## B4 ZnO, bismuth substituting for zinc, q = +2, S = 1/2, approximately C_3v symmetry
DD-PBE0 on HSE06 geometries results
total bismuth spin population: 0.14 electrons
total oxygen spin population: 0.82 electrons
total zinc spin population: 0.04 electrons